Simulation summary

| formula | symmetry | system | theory | result |
|---|---|---|---|---|
| InGaSSe | - | sheet, +1.5% biaxial strain in its plane | r2SCAN meta-GGA | mean distance to the closest neighbouring atom 2.434 Å; geometric thickness (center to center of the outermost atoms) 3.076 Å; shortest bond length from Ga to its first coordination sphere 2.352 Å; maximum first-shell Ga–neighbour separation r_max 2.635 Å |
| Si5C2Ge3 | R3m | +6.75% shear strain between [11-20] and [1-100] | r2SCAN meta-GGA | mean distance to the closest neighbouring atom 2.083 Å; shortest bond length from C to its first coordination sphere 1.899 Å; maximum first-shell C–neighbour separation r_max 2.244 Å |
| Ni₃InSn₃ | Cm, no. 8 | in the Ni₃PdSn₃ lattice | DFT (PBEsol) | mean distance to the closest neighbouring atom 2.522 Å; average distance from the In site to its 9 nearest neighbors 2.781 Å |
| ordered Hf₀.₅Ti₀.₅O₂ | P4̄2₁m, no. 113 | biaxially strained by +1% in the (001) plane, cell otherwise fixed | DFT (PBEsol) | mean distance to the closest neighbouring atom 1.975 Å; shortest bond length from Ti to its first coordination sphere 1.939 Å; maximum first-shell Ti–neighbour separation r_max 2.033 Å |
| Ni6AgAuZn4 | I4/mmm | on the lattice of Pd6AgAuZn4 | r2SCAN meta-GGA | mean distance to the closest neighbouring atom 2.624 Å; mean first-shell distance at the Ni site 2.804 Å |
| CaMgTi₄O₁₀ | Amm2, no. 38 | uniaxial ε_[001] = +1%, ε_⊥ = 0 | HSE06 hybrid DFT | mean distance to the closest neighbouring atom 1.835 Å; shortest bond length from O to its first coordination sphere 1.653 Å; maximum first-shell O–neighbour separation r_max 2.149 Å |
| MAX-phase Mo₂GaC | - | strained +4.5% in shear between [11̄00] and [112̄0] | r2SCAN meta-GGA | mean distance to the closest neighbouring atom 2.257 Å; shortest bond length from Mo to its first coordination sphere 2.095 Å; maximum first-shell Mo–neighbour separation r_max 2.140 Å |
| rutile-type RuO₂ | - | strained +2.25% in shear between [100] and [001] | r2SCAN meta-GGA | mean distance to the closest neighbouring atom 1.936 Å; shortest bond length from O to its first coordination sphere 1.936 Å; maximum first-shell O–neighbour separation r_max 1.993 Å |
| Ag₂MnSeO₆ | R3, no. 146 | in the Ag₂MnTeO₆ lattice | r2SCAN meta-GGA | mean distance to the closest neighbouring atom 1.962 Å; average distance from the Se site to its 6 nearest neighbors 1.846 Å |
| Pb₅SnS₅Se | Pm, no. 6 | uniaxial ε_[100] = +2%, ε_⊥ = 0 | HSE06 hybrid DFT | mean distance to the closest neighbouring atom 2.804 Å; shortest bond length from Se to its first coordination sphere 2.945 Å; maximum first-shell Se–neighbour separation r_max 3.241 Å |
| AgAuZnSiS₄ | I4̄, no. 82 | biaxially strained by +2% in the (001) plane, cell otherwise fixed | HSE06 hybrid DFT | mean distance to the closest neighbouring atom 2.291 Å; shortest bond length from S to its first coordination sphere 2.156 Å; maximum first-shell S–neighbour separation r_max 2.586 Å |
| BaMn₂Ge₂ | I4/mmm, no. 139 | biaxially strained by +2% in the (001) plane, cell otherwise fixed | DFT (PBEsol) | mean distance to the closest neighbouring atom 2.618 Å; shortest bond length from Ge to its first coordination sphere 2.412 Å; maximum first-shell Ge–neighbour separation r_max 2.412 Å |
| Hf₄TiS₅Se₅ | P3m1, no. 156 | biaxially strained by +2% in the (0001) plane, cell otherwise fixed | r2SCAN+D3(BJ) | mean distance to the closest neighbouring atom 2.586 Å; shortest bond length from Se to its first coordination sphere 2.622 Å; maximum first-shell Se–neighbour separation r_max 2.676 Å |
| SrVF₆ | Fm3̄m, no. 225 | in the SrMoF₆ lattice | DFT (PBEsol) | mean distance to the closest neighbouring atom 1.937 Å; average distance from the V site to its 6 nearest neighbors 1.859 Å |
| HfZr₂CrC₄ | C2/m, no. 12 | in the HfTi₂CrC₄ lattice | r2SCAN meta-GGA | mean distance to the closest neighbouring atom 2.136 Å; average distance from the Zr site to its 6 nearest neighbors 2.234 Å |
| Sr₃Al₃Si₂SbO₁₄ | P321, no. 150 | biaxially strained by +1.5% in the (0001) plane, cell otherwise fixed | HSE06 hybrid DFT | mean distance to the closest neighbouring atom 1.819 Å; shortest bond length from Sb to its first coordination sphere 1.983 Å; maximum first-shell Sb–neighbour separation r_max 1.983 Å |
| CeCuHf₂N₄ | Cmcm, no. 63 | biaxially strained by +2.4% in the (001) plane, cell otherwise fixed | DFT (PBEsol) | mean distance to the closest neighbouring atom 2.099 Å; shortest bond length from Hf to its first coordination sphere 2.109 Å; maximum first-shell Hf–neighbour separation r_max 2.348 Å |
| TlCaSbCl₆ | P312, no. 149 | in the CsCaSbCl₆ lattice | HSE06 hybrid DFT | mean distance to the closest neighbouring atom 2.773 Å; average distance from the Tl site to its 6 nearest neighbors 3.484 Å |
| Sr₂ZrBiO₆ | P2₁/c, no. 14 | uniaxial ε_[010] = +1.5%, ε_⊥ = 0 | r2SCAN meta-GGA | mean distance to the closest neighbouring atom 2.203 Å; shortest bond length from Sr to its first coordination sphere 2.520 Å; maximum first-shell Sr–neighbour separation r_max 2.985 Å |
| Sc₆AlSn | P4/mmm, no. 123 | strained +4.5% in shear between [001] and [100] | r2SCAN meta-GGA | mean distance to the closest neighbouring atom 3.068 Å; shortest bond length from Al to its first coordination sphere 3.047 Å; maximum first-shell Al–neighbour separation r_max 3.186 Å |
| Cd2Mg6S5Te3 | P3m1 | +1% biaxial strain in the (0001) plane, other dimensions held | HSE06 hybrid DFT | mean distance to the closest neighbouring atom 2.562 Å; shortest bond length from Mg to its first coordination sphere 2.441 Å; maximum first-shell Mg–neighbour separation r_max 2.812 Å |
| GeS₂ | P2₁/c, no. 14 | in the SiS₂ lattice | r2SCAN meta-GGA | mean distance to the closest neighbouring atom 2.216 Å; average distance from the Ge site to its 4 nearest neighbors 2.219 Å |
| H₂InCl₅ | P1, no. 1 | in the H₂GaCl₅ lattice | HSE06+D3 | mean distance to the closest neighbouring atom 1.766 Å; average distance from the In site to its 4 nearest neighbors 2.400 Å |
| CrC | Fm-3m | -3% biaxial strain in the (001) plane, other dimensions held | DFT (PBEsol) | mean distance to the closest neighbouring atom 1.956 Å; shortest bond length from C to its first coordination sphere 1.956 Å; maximum first-shell C–neighbour separation r_max 2.016 Å |